crystal  space group  case  method  E_f [eV atom⁻¹]  experimental value
Ta24W7Bi  Fm-3m, #225  -  r2SCAN meta-GGA  0.0  -
Bi9In27Te18F  I-4m2, #119  ISPIN = 1  r2SCAN+rVV10  -0.3  -
ScAlB4  P6/mmm, #191  -  r2SCAN+rVV10  -0.5  -
InS  R-3m  -  r2SCAN+rVV10  -0.7  InS (Pnnm): formation enthalpy = -138.1 kJ/mol (298.15 K)
Y2O2(O2)  C2/m  -  r2SCAN meta-GGA  -3.2  -
BeSiP2  I-42d  -  r2SCAN+rVV10  -0.5  -
NaCaIrH6  F-43m  -  r2SCAN meta-GGA  -0.6  -
Sn2Sb2Se5  Pnma  -  r2SCAN+rVV10  -0.4  Sn2Sb2Se5 (phase not stated): formation enthalpy = -338.6 kJ/mol (298 K, EMF)